First-principles data

Calculations on IrRu2O6 [P-3m1, #164] with DFT (r2SCAN) yield a density of states within about 0.2 eV of the Fermi level of 0.345 states/eV per atom. With DFT (PBEsol), we obtain for PbCoSc2 [P4/mmm, #123] (remark: doubtful) a density of states within about 0.2 eV of the Fermi level of 0.648 states/eV per atom and a largest spin moment on one atom of 0.640 μB. Calculations on BiZr2N [P63/mmc, #194] with TM yield a density of states within about 0.2 eV of the Fermi level of 0.486 states/eV per atom. With MGGAC, we obtain for ZnFeLa2O6 [R-3, #148] a density of states within about 0.2 eV of the Fermi level of 0.142 states/eV per atom, a spin polarisation near the Fermi level of 100 % and a largest spin moment on one atom of 3.640 μB. Calculations on Co2VY2 [Immm, #71] (on the lattice of Y2TaCo2) with DFT (r2SCAN) yield a density of states within about 0.2 eV of the Fermi level of 1.195 states/eV per atom. With TM, we obtain for Cr3Pb2As2O2 [I-4m2, #119] (-1% biaxial strain in the (001) plane) a density of states within about 0.2 eV of the Fermi level of 0.562 states/eV per atom, a spin polarisation near the Fermi level of 55.61 % and a largest spin moment on one atom of 3.124 μB. Calculations on NbTiHfN3 [P3m1, #156] with SCAN yield a density of states within about 0.2 eV of the Fermi level of 0.371 states/eV per atom. With DFT (r2SCAN), we obtain for Pt5Mg2P2 [P4/mmm, #123] a density of states within about 0.2 eV of the Fermi level of 0.203 states/eV per atom. Calculations on BiAu2AgBa4 [R-3m, #166] with DFT (r2SCAN) yield a density of states within about 0.2 eV of the Fermi level of 0.603 states/eV per atom. With LDA+SOC, we obtain for CoCaSb2 [P4/nmm, #129] a density of states within about 0.2 eV of the Fermi level of 0.632 states/eV per atom, a largest spin moment on one atom of 0.558 μB and a largest orbital moment on one atom, in size of 0.045 μB. Calculations on WPt6Zn [P4/mmm] with DFT (r2SCAN) yield a density of states within about 0.2 eV of the Fermi level of 0.481 states/eV per atom. With DFT (PBEsol), we obtain for ZnSn3S4 [R-3m, #166] a density of states within about 0.2 eV of the Fermi level of 0.090 states/eV per atom. With DFT (r2SCAN), we obtain for Fe7Ta [Fm-3m, #225] (on the lattice of TaPd7) a density of states within about 0.2 eV of the Fermi level of 1.012 states/eV per atom, a spin polarisation near the Fermi level of -63.62 % and a largest spin moment on one atom of 3.174 μB. With vdW-DF, we obtain for RuLiSe3 [R-3, #148] a density of states within about 0.2 eV of the Fermi level of 0.817 states/eV per atom. With AM05, we obtain for RhMoNb6 [Pmmm, #47] (remark: doubtful: the k-mesh, or the interpolation on it, may be too coarse) a density of states within about 0.2 eV of the Fermi level of 0.631 states/eV per atom. Calculations on SnAg3 [P63/mmc, #194] (+1.6% biaxial strain in the (10-10) plane) with DFT (PBEsol) (remark: doubtful) yield a density of states within about 0.2 eV of the Fermi level of 0.272 states/eV per atom.